Calculated properties

[DFT-r2SCAN] HfMnNiZn2Ge4 (P-4m2): volume = 16.0 Å³/atom